DFT results

1. MoTiSe4 [P-6m2], iodine-for-selenium substitution (next to 3 Mo), 1 in 16: PBE+D3(BJ) ΔE_sub 0.59 eV
2. sodium lanthanum titanate (NaLaTi2O6) [I-42m], calcium-for-sodium substitution, 1 in 4: r²SCAN ΔE_sub -2.31 eV
3. Si4GeC3 [P-43m], phosphorus-for-germanium substitution, 1 in 4: MACE-MPA-0 (machine-learned potential) ΔE_sub -1.10 eV
4. BiInNi3 [P-6m2], gallium-for-indium substitution, 1 in 6: TPSS (remark: doubtful: it includes the strain energy of another functional's geometry) ΔE_sub -0.06 eV
5. InAlP2 [P1], Sn substituting for Al (site 4 of 4), 1 in 8: GGA-PBE (remark: doubtful) ΔE_sub 1.95 eV
6. ε-Fe2N-type tungsten semicarbide, sulfur-for-carbon substitution (site 1 of 2), 1 in 9: GGA-PBEsol ΔE_sub 2.10 eV
7. bismuth selenide iodide (BiSeI) [Pnma], antimony-for-bismuth substitution, 1 in 8: GGA-PBE ΔE_sub 0.29 eV
8. cobalt disilicide (CoSi2) [I4/mmm], nickel-for-silicon substitution, under -0.8% of biaxial strain in the (001) plane, 1 in 16: PET-OMat-S (machine-learned potential) ΔE_sub 0.71 eV
9. ordered Mg0.5Zn0.5O [P4/mmm], copper-for-zinc substitution, under -1.5% of biaxial strain in the (001) plane, 1 in 8: PET-OMat-S+D3(BJ) (machine-learned potential) ΔE_sub 2.00 eV
10. iron monoantimonide (FeSb) [Cmcm], silicon-for-antimony substitution, 1 in 16: SevenNet-0 (machine-learned potential) ΔE_sub -0.28 eV
11. CuZrSiAs [P4/nmm], niobium-for-zirconium substitution, 1 in 8: WC (remark: doubtful: it includes the strain energy of another functional's geometry) ΔE_sub 1.29 eV
12. epsilon-molybdic oxide, tungsten-for-molybdenum substitution, 1 in 8: rev-vdW-DF2 ΔE_sub -0.50 eV